[DFT-r2SCAN] Bi5Zr2O12 (#12), (20-1) slab, top layer a half-occupied layer of Bi, then Bi and 2 O: outer atoms move out from slab middle (Bi) = -0.25 Å
[DFT-r2SCAN] Ag2ZnP2O7 (#136), (100) slab, top layer AgO2, then AgP2O2: outer atoms move out from slab middle (Ag) = 0.28 Å, outer atoms move out from slab middle (O) = -0.03 Å
[DFT-r2SCAN] YMg5Rh (Cmcm), (100) surface, ending in YMg5Rh over YMg5Rh: outer atoms move out from slab middle (Rh) = -0.33 Å, outer atoms move out from slab middle (Y) = -0.14 Å
[DFT-r2SCAN] MgScAlO4 (R3m), (11-20) surface, ending in MgScAlO4 over MgScAlO4: outer atoms move out from slab middle (Mg) = 0.00 Å, outer atoms move out from slab middle (Sc) = -0.23 Å, outer atoms move out from slab middle (Al) = -0.20 Å
[DFT-r2SCAN] PdSi2 (Cmce), (110) surface, ending in Si over Pd: outer atoms move out from slab middle (Si) = -0.07 Å
[DFT-r2SCAN] beta-K2SO4-type Ba2SiO4, (101) slab, top layer 2 O, then Ba: outer atoms move out from slab middle (O) = -0.21 Å
[r2SCAN+rVV10] CsUZrTe5 (#51), (010) slab, top layer a half-occupied layer of Cs, then 2 Te: outer atoms move out from slab middle (Cs) = -0.43 Å
[DFT-r2SCAN] Zr3InN (#63), (010) slab, top layer a half-occupied layer of In, then 2 Zr: outer atoms move out from slab middle (In) = 0.05 Å
[DFT-r2SCAN] Ba4Sr8Ca (#166), (0001) slab, top layer a half-occupied layer of Ca, then Sr: outer atoms move out from slab middle (Ca) = -0.55 Å
[DFT-r2SCAN] CuCd2(PO4)2 (P-1), (011) surface, ending in Cd over O: outer atoms move out from slab middle (Cd) = -0.61 Å
[DFT-r2SCAN] Y2ScN3 (#71), (010) slab, top layer Y2ScN3, then Y2ScN3: outer atoms move out from slab middle (Sc) = -0.17 Å, outer atoms move out from slab middle (N) = -0.10 Å, outer atoms move out from slab middle (Y) = -0.02 Å
[DFT-r2SCAN] CaAl2Ge2 (#164), (10-11) slab, top layer Al, then Ge: outer atoms move out from slab middle (Al) = -0.34 Å